{"formula": "reaction dmpd* → CH3C(CH)CHC(CH2)CH3* + H* on Ru(10-15)", "case": "dmpd: 2,4-dimethylpentadienyl", "xc": "RPBE//rev-vdW-DF2", "remark": "not checked against measurements", "reaction energy for separately adsorbed reactants and products [eV]": 0.62}